DFT results

r2SCAN meta-GGA run on Ru substituting for Al at the Σ5 (310)[001] symmetric tilt grain boundary in θ-CuAl2, energetically preferred site, 0.91 nm² of boundary area per solute atom finished: nearest Al neighbour distance from the Ru solute = 2.53 Å, nearest Cu neighbour distance from the Ru solute = 2.64 Å, q_Bader of the Ru solute = -3.06 e, Voronoi volume VV of solute Ru = 14.6 Å³
r2SCAN meta-GGA run on ruthenium atom replacing aluminum at the Σ3 [1-10](111) symmetric tilt grain boundary in RhAl of CsCl type, energetically preferred site, 0.61 nm² of boundary area per solute atom finished: nearest Al neighbour distance from the Ru solute = 2.32 Å, nearest Rh neighbour distance from the Ru solute = 2.61 Å, Hirshfeld spin moment of the Ru solute = 1.85 μB, Voronoi volume VV of solute Ru = 14.5 Å³
r2SCAN meta-GGA run on substitutional Ru on the Sc site at the Σ5 (210)[001] symmetric tilt grain boundary in L1₂-ordered Al3Sc, energetically preferred site, 1.12 nm² of boundary area per solute atom finished: nearest Al neighbour distance from the Ru solute = 2.46 Å, Voronoi volume VV of solute Ru = 15.3 Å³